{"compound": "Pd2TiZn3", "space_group": "P4mm", "method": "DFT (r2SCAN)", "remark": "elastically unstable", "elastic constant C11 [GPa]": 145, "elastic constant C12 [GPa]": 147, "elastic constant C13 [GPa]": 122, "elastic constant C33 [GPa]": 177, "elastic constant C44 [GPa]": 68.0, "elastic constant C66 [GPa]": 97.5}